DFT results

Task: estimate the r2SCAN+U result for FeCa2AsO6 (P4mm, no. 99).
Answer: elastic constant C11 279 GPa, elastic constant C12 77.4 GPa, elastic constant C13 72.8 GPa, elastic constant C33 81.7 GPa, elastic constant C44 49.4 GPa and elastic constant C66 45.7 GPa

Q: What does DFT-r2SCAN give for Mn6Ge2P (P-62m)?
A: The log-log slope of magnetic moment versus volume is 0.57 and the modulus of hydrostatic compression is 141 GPa.

Q: What does DFT-r2SCAN give for calcium silver scandium selenide (Ca2AgScSe4) (P2/m, no. 10)?
A: The calculated E_g is 0.7 eV.

Task: estimate the DFT-r2SCAN result for the Pr-Ni-Ga compound PrNiGa (Pnma, no. 62).
Answer: d_NN(Ni–Ga) 2.47 Å and d_NN(Pr–Ni) 2.94 Å

Task: estimate the r2SCAN+rVV10 result for barium silver chloride (BaAg6Cl12) (R-3, no. 148).
Answer: Bader volume averaged over Ag sites 17.7 Å3, Bader volume averaged over Ba sites 28.1 Å3 and Bader volume averaged over Cl sites 26.1 Å3

Task: estimate the DFT-r2SCAN result for scandium aluminum fluoride (ScAlF6) (Fm-3m, no. 225).
Answer: number of electrons in occupied 3d states per Sc atom 1.0, centroid of the occupied Sc 3d PDOS (E_VBM = 0) -2.42 eV, number of electrons in occupied 3p states per Al atom 0.5, centroid of the occupied Al 3p PDOS (E_VBM = 0) -3.16 eV, number of electrons in occupied 2p states per F atom 5.6 and centroid of the occupied F 2p PDOS (E_VBM = 0) -1.69 eV

Q: What does DFT-r2SCAN give for copper magnesium iridium oxide (CuMg2IrO6) (P1, no. 1)?
A: The elastic constant C11 is 286 GPa, the elastic constant C12 is 127 GPa, the elastic constant C13 is 113 GPa, the elastic constant C22 is 244 GPa, the elastic constant C23 is 95.2 GPa and the elastic constant C33 is 239 GPa.

Q: What does r2SCAN+rVV10 give for copper gallium telluride (CuGaTe2) (R3m, no. 160)?
A: The solar absorptance of an opaque sample is 68 %, the daylight transmittance of a 10 nm film is 55 %, the bandwidth of hyperbolic dispersion is 0.00 eV and the mean interband ε″ (800–2500 nm) is 5.7.

Q: What does DFT-r2SCAN give for Sc4Ru3Pd (P4/mmm)?
A: The incompressibility is 145 GPa.

Task: estimate the DFT-r2SCAN result for the Zr-Pd-Cu-In compound Zr2PdCu3In2 (P-4m2, no. 115).
Answer: elastic constant C11 222 GPa, elastic constant C12 63.8 GPa, elastic constant C13 119 GPa, elastic constant C33 172 GPa, elastic constant C44 79.7 GPa and elastic constant C66 26.6 GPa

Q: What does DFT-r2SCAN give for the V-Rh-Zn compound VRh5Zn4 (P4/mmm, no. 123)?
A: The formation energy is -0.5 eV atom⁻¹.

Q: What does DFT-r2SCAN give for the V-Ru-Rh compound VRuRh (P63/mmc, no. 194)?
A: The worst-axis resistivity scaling figure of merit ρ_0 × λ is 15.7 ×10⁻¹⁶ Ω m².

Q: What does DFT-r2SCAN give for cobalt tantalum selenide (Co2Ta9Se6) (P-62m, no. 189)?
A: The maximum integrated spin magnetization within an atomic sphere is 0.87 μB.

Q: What does DFT-r2SCAN give for RhLaAsF (P4/nmm, no. 129)?
A: The N(E_F) is 0.29 per eV per atom.

Task: estimate the r2SCAN+U result for cesium neptunium oxide (Cs5NpO5) (C2/m, no. 12).
Answer: maximum integrated spin magnetization within an atomic sphere 1.04 μB

Q: What does r2SCAN+rVV10 shifted to the HSE06 gap give for copper zirconium iodide (CuZrI6) (C2, no. 5)?
A: The calculated absorption edge offset above E_g is 0.06 eV, the absorption threshold for vertical transitions at α = 10 μm⁻¹ is 1.20 eV, the coefficient of direct absorption for 589 nm light is 10 per μm and the photovoltaic efficiency limit of a 0.5 μm film from direct optical transitions is 29.7 %.

Task: estimate the DFT-r2SCAN result for gadolinium magnesium oxide (Gd3MgO) (Pm-3m, no. 221).
Answer: formation energy -1.2 eV atom⁻¹

Q: What does DFT-r2SCAN give for the La-Pd-Al compound La3Pd2Al9 (Immm, no. 71)?
A: The average La Bader charge is 1.30 e, the average Pd Bader charge is -2.01 e and the average Al Bader charge is 0.01 e.

Task: estimate the r2SCAN+U+rVV10 result for potassium manganese iron bromide (KMnFe2Br8) (P1, no. 1).
Answer: DOS effective mass m_d* of the conduction band 7.3 m_e, effective conduction band density of states (300 K) 5e+20 cm⁻³, energy separation to the next conduction band of the same spin 0.08 eV, energy separation to the opposite-spin conduction band minimum 2.56 eV, effective mass (holes) 7.8 m_e and DOS effective mass m*_DOS (holes) 5.3 m_e

Q: What does DFT-r2SCAN give for Y6SiAs2S3 (C2/m, no. 12)?
A: The yttrium 4d density of states at the Fermi energy per eV per yttrium atom is 0.41, the silicon 3p density of states at the Fermi energy per eV per silicon atom is 0.12, the arsenic 4s density of states at the Fermi energy per eV per arsenic atom is 0.002, the arsenic 4p density of states at the Fermi energy per eV per arsenic atom is 0.075 and the sulfur 3p density of states at the Fermi energy per eV per sulfur atom is 0.054.

Q: What does r2SCAN+rVV10 give for C14H10Li2O6 (P21/c, no. 14)?
A: The DOS effective mass m_d* of the conduction band is 4.8 m_e, the effective conduction band density of states (300 K) is 2.7e+20 cm⁻³, the ΔE to next CB is 0.00 eV, the effective mass (holes) is 5.9 m_e, the DOS effective mass m*_DOS (holes) is 9.8 m_e and the effective valence band density of states (300 K) is 7.7e+20 cm⁻³.

Task: estimate the DFT-r2SCAN result for ScPtGa2 (Cmcm).
Answer: worst-axis resistivity scaling figure of merit ρ_0 × λ 22.0 ×10⁻¹⁶ Ω m²

Q: What does r2SCAN+rVV10 shifted to the HSE06 gap give for C8H12N6O7 (P21)?
A: The long-wavelength refractive index is 1.72, the high-frequency dielectric constant is 2.97, the real refractive index (589 nm) is 1.77, the static electronic birefringence is 0.187, the Δn(589 nm) is 0.208 and the V_d is 21.

Task: estimate the DFT-r2SCAN result for BaMg4Zn (Pmma).
Answer: plasma energy 3.60 eV, root-mean-square Fermi velocity 5.16 ×10⁵ m/s, ρ_0 × λ 21.4 ×10⁻¹⁶ Ω m², minimum plasma frequency 2.25 eV, largest intraband plasma frequency 4.46 eV and resistivity × MFP along the best axis 15.4 ×10⁻¹⁶ Ω m²

Q: What does DFT-r2SCAN give for Mg4NiBi (Immm)?
A: The N(E_F) is 0.41 per eV per atom.

Task: estimate the DFT-r2SCAN result for yttrium ruthenium palladium silicide (Y2RuPd3Si4) (P-4m2, no. 115).
Answer: average volume per atom 17 A^3/atom

Task: estimate the r2SCAN+U result for Ac3Ni2ScO9 (P-3m1).
Answer: Ni spin moment magnitude (with SOC) 1.15 μB and total m_s (with SOC) 2.00 μB per formula unit

Task: estimate the r2SCAN+rVV10 result for rubidium mercury palladium chloride (RbHgPdCl5) (C2/c, no. 15).
Answer: average volume per atom 28 A^3/atom

Task: estimate the DFT-r2SCAN result for the Ti-Mo-Au compound Ti2MoAu2 (Cmmm, no. 65).
Answer: real part of the dielectric constant at a wavelength of 633 nm 6.4 and imaginary part of the dielectric constant at a wavelength of 633 nm 33

Task: estimate the DFT-r2SCAN result for indium ruthenium fluoride (InRuF6) (R-3, no. 148).
Answer: shear elastic modulus 25.1 GPa, Young's modulus of elasticity 60.5 GPa, Poisson's ratio 0.21, calculated density 5.10 g/cm3, modulus of hydrostatic compression 30.7 GPa and universal anisotropy index A^U 4.3

Q: What does DFT-r2SCAN give for YPt2Au3 (Imm2)?
A: The average volume per atom is 19 A^3/atom.

Q: What does r2SCAN+rVV10 shifted to the HSE06 gap give for C13H14Cl2CoN2 (P21/m)?
A: The long-wavelength refractive index is 1.71, the high-frequency dielectric constant is 2.91, the real refractive index (589 nm) is 1.73, the static electronic birefringence is 0.151, the Δn(589 nm) is 0.160 and the V_d is 35.